Simulation summary

Within r2SCAN meta-GGA, an O atom (bonded to 3 In and 2 Zn; 2.60 Å from the defect) at an O vacancy holding two H (charge 0; as two H on metals; the missing O was bonded to 1 In and 3 Zn; nearest metals Zn at 2.1 Å, Zn at 2.1 Å, Zn at 2.3 Å, In at 2.3 Å and Zn at 3.2 Å) in amorphous In-Zn mixed oxide with a molar In-to-Zn ratio of 1:3 (remark: such values missed their lab check; a learned potential made the glass) is found to have a ¹⁷O quadrupole coupling constant (C_Q) of -1.48 MHz and an asymmetry parameter of the nuclear quadrupole interaction of 0.78. One H2O molecule in a-Ta2O5 (at one cell's bottleneck, centred 1.58 Å from the nearest atom of the undisturbed glass, closest contact H to O 1.45 Å) was studied in transition-state theory on r2SCAN+rVV10 (remark: not checked against measurements; a learned potential made the glass; bonds of the glass change; for the intact gas, which may also react with the glass; the gas reacts beyond the saddle; one of the path's saddles is unconfirmed, so the barrier may be too low; a lower path may be missing; uncertain by an order of magnitude or more; a real film may be far more permeable), where its log10(P in mol/m/s/Pa) for the given cell, dilute-gas regime, 200 °C equals -33.0 and its log10(P in mol/m/s/Pa) for the given cell, dilute-gas regime, 400 °C equals -28.0. the cleavage of the Ge–O bond by HCl in water for the Ge(OH)2F-OGe(OH)3 cluster model of GeO2 (3 further explicit waters, etchant at 1 mol/L, its parts already together, associative path) was studied in PBE0-D3(BJ)/SMD//B3LYP-D4 (remark: this method missed its lab check; the change with temperature is unreliable), where its log10 of the Eyring rate constant per bond (s⁻¹) at 80 °C and 1 M preassociated etchant equals 7.0. Within r2SCAN-D4//PBE0-D3(BJ), the gas-phase reaction Al(N(CH3)2)2(dmap) → Al(CH3N(CH3)CH2CH(CH2)O)(N(CH3)2) + HN(CH3)2 (dmap: 1-dimethylamino-2-propoxide) (remark: the same calculation in ωB97M-V missed its lab check on main-group barriers; the saddle lies below the separated products) is found to have an enthalpy of activation at 298 K for a single step of 206.8 kJ mol⁻¹. The reaction AlEt3 → AlEt2* + Et* (AlEt3 = triethylaluminium) on bare Cu(111) (0.88 nm² cell) was studied in RPBE//r2SCAN+rVV10 (remark: r2SCAN+rVV10 missed its lab check on barriers; crowded by its periodic images), where its transition-state energy relative to the adsorbed state equals 0.16 eV and its ΔE‡ relative to the separated reactants equals 0.83 eV. Within r2SCAN on HSE06 geometries, P replacing O in corundum (alumina) (charge 0, spin 1/2, about C2 symmetry, nucleus: Al with 6 O at 1.86 to 1.97 Å, 4.71 Å from the atom with the most spin, mean of 2 alike) (remark: the isotropic part lacks core polarization) is found to have an isotropic component of the aluminum-27 hyperfine interaction of 12.2 MHz and a ²⁷Al anisotropic hyperfine constant b (A∥ = a + 2b) of 1.37 MHz. CH2NC on the (110) surface of tungsten was studied in optB88-vdW//rev-vdW-DF2 (remark: the same calculation in rev-vdW-DF2 missed its lab check), where its formation energy relative to CH4(g), NH3(g) and H2(g) equals 1.81 eV. Within r2SCAN meta-GGA, (Mg, Ge)-codoped w-GaN with Mg on 25% and Ge on 25% of cation sites (stress-free, one quasi-random Ga24Mg12Ge12N48 cell) (remark: not checked against measurements) is found to have a lattice parameter a of 3.215 Å and a lattice parameter c of 5.192 Å. Within r2SCAN with half a core hole, an O atom (of a hydroxyl; neighbours Zn at 2.12 Å (which has 4 O), In at 2.25 Å (5 O), In at 2.40 Å (6 O); H at 0.970 Å; 0.97 Å from the defect) at interstitial H (charge +1; as a hydroxyl; nearest metals In at 2.8 Å, Zn at 2.9 Å, In at 3.0 Å, Zn at 3.0 Å and In at 3.1 Å) in low-density a-InGaZnO4 model with ρ = 5.24 g·cm⁻³ (1 eV broadening, energy scale calibrated to ZnO's measured peak) (remark: not checked against measurements; a learned potential made the glass; includes a lasting rearrangement of the glass) is found to have an O K-edge XAS peak cross-section (1st of 4 peaks) of 0.95 Mb, an O K-edge XAS peak cross-section (peak 2 of 4) of 1.21 Mb, an O K-edge XANES peak cross-section (peak 3 of 4) of 0.62 Mb and a cross section at the 4th of 4 maxima in the O K-edge XANES of 0.51 Mb. Within ωB97M-V//ωB97X-D3(BJ), gaseous BMe(PH3) (name: methyl(phosphine)boron) (remark: a ground state's spin is unsure) is found to have a B 2p AO contribution to the ionized MO (vertical ionization) of 57 %, a H 1s AO contribution to the ionized MO (vertical ionization) of 24 %, a P 3p AO contribution to the ionized MO (vertical ionization) of 7 %, a proportion of the orbital vacated on vertical ionisation lying outside the occupied shells of the free atoms of 11 % and an rms radius of the orbital vacated by ionization without geometry relaxation of 1.7 Å. Within r2SCAN-D4/SMD//B3LYP-D4, Br2 oxidation of the Si–H bond of the Si model cluster SiH(SiH3)2–H in water (3 further explicit waters, etchant at 1 mol/L, one-step oxidation) (remark: this method missed its lab check; rough, as its top isn't a saddle) is found to have a maximum Gibbs energy rise from the reactants or any minimum to a later transition state at 25 °C of 38.5 kJ mol⁻¹ and a per-bond log10 TST rate (rate in s⁻¹) for 1 M etchant at T = 25 °C of 6.1. fluorinated bixbyite In2O3(111), with 3.4 bridging F per nm², after replacing 0.6 O per nm² by 2 F each (1.78 nm² cell) was studied in rev-vdW-DF2//r2SCAN+rVV10, where its surface-modification-induced change in vacuum level relative to the electrostatic potential at the slab center equals 0.02 eV. Within r2SCAN meta-GGA, the bcc-Mo(110)/7-monolayer bcc-Ta(110)/bcc-Mo(110) stack (listed from the bottom up, strained by up to 3.1%, close-packed rows parallel) (remark: an idealized interface) is found to have an interface distance d_int between Ta and the top Mo of 2.27 Å and a closest Ta–Mo contact distance between the Ta and the overlying Mo of 2.77 Å. YGa6 (P4/nbm) (r2SCAN structure) was studied in r2SCAN+SOC + Boltzmann transport with a constant mean free path (remark: not checked against measurements), where its orbital MR (B ⊥ I, Bλ = 100 T nm, three-axis average) equals 3.7 %, its orbital MR (B ⊥ I, Bλ = 1000 T nm, three-axis average) equals 100 %, its orbital Δρ/ρ (B ∥ I, three-axis average, Bℓ = 100 T nm) equals 0.57 % and its orbital Δρ/ρ (B ∥ I, three-axis average, Bℓ = 1000 T nm) equals 7.0 %. Within RPBE, Ru at the bcc Mo Σ11 (332)[1-10] symmetric tilt boundary (one solute atom per 0.93 nm²) (remark: the same calculation in r2SCAN missed its lab check) is found to have a segregation energy at the preferred site with respect to the substitutional position in bulk Mo (negative = exothermic) of -1.20 eV. Within PBEsol ΔSCF on r2SCAN+rVV10 geometries, a C atom (in a molecule with no bond to the surface; bonded to 2 H and 2 C) of intact adsorbed (2,4-dimethylpentadienyl)(ethylcyclopentadienyl)ruthenium on amorphous SiO2 with a surface OH density of 4.1 nm⁻² (coverage 0.69 per nm²) (remark: not checked against measurements; one small patch, and a learned potential made the glass; the surface is metastable, as it has a lower form) is found to have a core-level C 1s binding-energy shift (relative to C bonded to 2 H and 2 C in gaseous Ru(EtCp)(dmpd)) of -0.38 eV.